CdI2-type nickel dioxide, -1.6% uniaxial strain along [1-100]
functional: MGGAC
remark: doubtful
hole mass (harmonic mean over directions): 2.362 m_e

C10H10FeN4O10 (P-1, #2), at 3 GPa
functional: r2SCAN+rVV10
largest spin moment on one atom: 3.552 μB

TiAgGe2 (P4/nmm, #129)
functional: PBEsol+DMFT
largest lasting moment of a d shell in the paramagnet: 0.122 μB
largest instantaneous moment of a d shell: 1.639 μB
mass enhancement of the quasiparticles: 1.118

Cd2InVAs4 (I-4, #82), -0.75% biaxial strain in the (001) plane
functional: HSE
theoretical smallest direct gap: 0.973 eV
energy relative to the unstrained cell: 0.572 meV/atom
mean in-plane stress, positive in tension: -0.464 GPa

Ca2PbBr6 (P-31m, #162)
functional: PBEsol+D3(BJ)
theoretical smallest direct gap: 3.549 eV

Co2Pd2Cu3 (Imm2)
functional: HSE
density of states within about 0.2 eV of the Fermi level: 0.284 states/eV per atom
spin polarisation near the Fermi level: -29.46 %
largest spin moment on one atom: 2.413 μB

Cu3ZnTe4 (P-43m, #215)
functional: HSE
theoretical band gap: 0.00 eV

Pt8Al (I4/mmm, #139)
functional: SevenNet-0 (machine-learned potential)
shear modulus (Hill average): 34.24 GPa
Young's modulus (Hill average): 97.47 GPa
elastic constant C11: 264.7 GPa
elastic constant C12: 176.9 GPa
elastic constant C13: 197.7 GPa
elastic constant C33: 231.3 GPa

MgFe2B2 (I4/mmm, #139)
functional: GGA-PBEsol
remark: not the ground state
bulk modulus: 205 GPa

GdCuSTe (R-3m, #166), +1% uniaxial strain along [0001]
functional: GGA-PBEsol
net moment: 1.75 μB per atom

Ir2Cu3Al3 (P3m1, #156)
functional: AM05+SOC
remark: doubtful: it includes the strain energy of another functional's geometry
energy of formation: -0.32 eV per atom

AgCu2Al (Pm, #6), +1.2% uniaxial strain along [010]
functional: rSCAN
density of states within about 0.2 eV of the Fermi level: 0.267 states/eV per atom